Formula  Symmetry  Functional  Result
KPbNpCl$_{6}$  P$\bar{3}$1c  r²SCAN+U  5f orbital population per Np atom (occupied states) 4.2; VBM-referenced center of mass of the occupied Np 5f partial DOS -0.27 eV; 3p orbital population per Cl atom (occupied states) 5.5; VBM-referenced center of mass of the occupied Cl 3p partial DOS -3.14 eV
TlAuVCl$_{6}$  P1  r²SCAN+U+rVV10  NN V–Cl separation 2.22 Å; NN Au–Cl separation 2.29 Å; NN Tl–Cl separation 3.05 Å
Ti$_{5}$NiIr$_{4}$  P4/mmm  DFT-r2SCAN  3d-projected local density of states at the Fermi level per eV per titanium atom 1.23; 3d-projected local density of states at the Fermi level per eV per nickel atom 0.83; 5d-projected local density of states at the Fermi level per eV per iridium atom 0.36
NpHCl$_{2}$  P6$_{3}$/mmc  DFT-HSE06  calculated direct gap E$_{g}$^dir 3.47 eV
Ca$_{4}$MgAl$_{2}$Si$_{3}$O$_{14}$  P1  DFT-r2SCAN  3p orbital population per Al atom (occupied states) 0.7; VBM-referenced center of mass of the occupied Al 3p partial DOS -3.19 eV; 3p orbital population per Si atom (occupied states) 0.9; VBM-referenced center of mass of the occupied Si 3p partial DOS -4.03 eV; 2p orbital population per O atom (occupied states) 5.3; VBM-referenced center of mass of the occupied O 2p partial DOS -2.24 eV
Hg$_{2}$ReF$_{6}$  P$\bar{3}$1m  r²SCAN+rVV10  5d orbital population per Hg atom (occupied states) 10; centroid of the occupied Hg 5d PDOS (E$_{F}$ = 0) -6.17 eV; 5d orbital population per Re atom (occupied states) 3.9; centroid of the occupied Re 5d PDOS (E$_{F}$ = 0) -5.50 eV; 2p orbital population per F atom (occupied states) 5.5; centroid of the occupied F 2p PDOS (E$_{F}$ = 0) -5.36 eV
La$_{6}$ScAg$_{5}$  Cmmm  DFT-r2SCAN  bulk modulus B$_{0}$ 49 GPa
Ag12GaSn3  P4/mmm  DFT-r2SCAN  perceptual lightness L* 88; color coordinate a* 9; CIELAB b* (+ yellow, − blue) 11; CIELAB chroma C* 14